{"formula": "Pt2GeSi", "sg": "Pmn21", "case": "(101) facet", "xc": "RPBE", "remark": "on the Si side of (101), next to Si", "final-state energy EFS for H2 dissociation (adjacent fragments, RPBE) [eV]": -1.15}
{"formula": "Sc4Ir3Hg2", "sg": "I4/mmm", "case": "(001) facet", "xc": "RPBE", "remark": "on (001), nearest to Sc", "final-state energy EFS for H2 dissociation (adjacent fragments, RPBE) [eV]": 0.03}
{"formula": "NiIr2Ge6", "sg": "Immm", "case": "(101) facet", "xc": "RPBE", "remark": "on (101), next to Ge and Ni", "final-state energy EFS for H2 dissociation (adjacent fragments, RPBE) [eV]": 0.51}
{"formula": "BaSiN2", "sg": "Cmce", "case": "(010) surface", "xc": "RPBE", "remark": "on (010), nearest to Ba and N", "final-state energy EFS for H2 dissociation (adjacent fragments, RPBE) [eV]": -0.24}
{"formula": "TaNi2Pd", "sg": "P21/m", "case": "(001) surface", "xc": "RPBE", "remark": "on (001), next to Pd and Ta", "final-state energy EFS for H2 dissociation (adjacent fragments, RPBE) [eV]": -0.42}
{"formula": "NiCu2ZnSb2", "sg": "I212121", "case": "(012) surface", "xc": "RPBE", "remark": "on (012), next to Cu, Ni and Zn", "final-state energy EFS for H2 dissociation (adjacent fragments, RPBE) [eV]": 0.36}
{"formula": "NiPtSi2", "sg": "P21/m", "case": "(111) facet", "xc": "RPBE", "remark": "on (111), nearest to Ni and Si", "final-state energy EFS for H2 dissociation (adjacent fragments, RPBE) [eV]": -0.31}
{"formula": "Sc6Mg6ReAu11Sn12", "sg": "Pm", "case": "(100) surface", "xc": "RPBE", "remark": "on the first side of (100), nearest to Au and Sn", "final-state energy EFS for H2 dissociation (adjacent fragments, RPBE) [eV]": 0.07}